We ran GGA-PBEsol on MgCd3SeS3 in Amm2 and found that its effective mass of electrons is 0.13 m_0. We ran HSE on Ga3B2P5 in R3m, #160 (using the Ga3B2As5 cell parameters) and found that its calculated min. direct gap is 1.361 eV. When AgCoP in F-43m, #216 is calculated with rev-vdW-DF2, the density of electronic states g(E) within roughly 0.2 eV on either side of the Fermi level is 0.873 states/eV per atom, the average band velocity magnitude at E_F is 4.055 10⁵ m/s, the spin polarization near E_F is -13.44 % and the max. atomic spin moment m_s is 0.644 Bohr magnetons. We ran GGA-PBEsol on chalcopyrite silver aluminum telluride (ε_biax = +0.8% in the (110) plane) and found that its total energy per atom referenced to zero strain is 0.951 meV atom⁻¹ and its mean in-plane stress (negative in compression) is 0.635 GPa. We ran r²SCAN on zinc telluride (ε_biax = +0.75% in the (111) plane) and found that its total energy per atom referenced to zero strain is 0.979 meV atom⁻¹ and its mean in-plane stress (negative in compression) is 0.777 GPa. We ran GGA-PBEsol on Li6BiSb in Pmmn (2 + 2 superlattice) and found that its bulk modulus B is 32 GPa. When Tl3VSe2S2 in Fmm2, #42 is calculated with vdW-DF2, the volume is 32.2 Å³ per atom. We ran PET-MAD-S 1.6 (machine-learned potential) on La2Ti4Pd3Rh in Amm2, #38 (remark: doubtful: it relaxed to a cell whose proportions differ from the given one's by over 8%) and found that its θ_D^el is 196.1 K.